First-principles data

Formula; Functional; Result
film of Fm-3m Pd(111) on I4/mcm TiSb2(112); r²SCAN+rVV10; "W_sep 3.16 J/m2; shortest nearest-neighbor distance across the interface 2.53 Å; work function difference (film minus the substrate) 0.83 eV"
ScSb/β-Ga2O3(100) interface; r²SCAN; energy per unit interface area -2.43 J/m2
film of P6/mmm YGa2(10-11) on F-43m InSb(110); r²SCAN+rVV10; "shortest nearest-neighbor distance across the interface 2.67 Å; interface dipole potential 0.04 eV"
YIr/AlN(000-1) interface; r²SCAN; energy per unit interface area 1.59 J/m2